Calculated properties

[PBEsol] wolframite-type magnesium molybdate (P2/c, No. 13), point defect Zr(Mo), 12.5% Zr: total magnetic moment per cell = 2 μ_B, maximum site-projected spin moment = 0.333 μ_B
[r2SCAN] HfNH (F-43m): average volume per atom = 10.0 Å^3/atom
[HSE06] Y2InSn2 (P4/mbm, No. 127), (100) facet, 7.7 Å film (remark: doubtful): N(E) within ~0.2 eV of EF = 0.370 states/eV per atom
[MACE-MPA-0 (machine-learned potential)] MnRuNiGa (F-43m, No. 216), (110) facet, 6.2 Å film: surface energy γ = 1.73 J/m^2